Computed values

a bilayer of MoSiGeN4 (N-Si-N-Mo-N-Ge-N from the bottom) on MoSiGeN4 (N-Ge-N-Mo-N-Si-N from the bottom) sliding from AbBcBbA BcCaCcB to AbBcBbA CaAbAaC stacking (bottom-up stacking notation, uppercase anions) was studied in DFT-LDA (remark: the same calculation in r2SCAN+rVV10 missed its lab check), where its FK-model width of a shear domain boundary equals 7.08 nm. a MoSSe homobilayer with atomic sequence Se-Mo-S-S-Mo-Se from the bottom, on the sliding pathway from AbA BcB to AbA CaC (under a normal load of 2 GPa, stacking sequence read from the bottom, uppercase = anion) was studied in DFT-LDA (remark: the same calculation in r2SCAN+rVV10 missed its lab check), where its FK-model width of a shear domain boundary equals 2.63 nm.